Calculations on an O vacancy with added F near the interface of amorphous ZrO2 on amorphous Al2O3 (0.1 Å into the amorphous Al2O3 from interface 1) with TASK (remark: one site in one model; one charge is only metastable; the glass itself may hold the carrier; involves a charge at which the stack's own anions bond to each other; the same calculation in HSE06 missed its lab check) yield an E_t − E_v (+3/+2), a-ZrO2 of -0.77 eV.
Calculations on an O vacancy with added H near the interface of amorphous ZrO2 on amorphous SiO2 (1.2 Å into the amorphous ZrO2 from interface 1) with HISS (remark: one site in one model; a metastable level in HSE06; the passivant doesn't stay bonded at the defect; includes a wider rearrangement of the stack; the same calculation in HSE06 missed its lab check) yield an E_t − E_v (+2/+1), a-ZrO2 of 2.93 eV.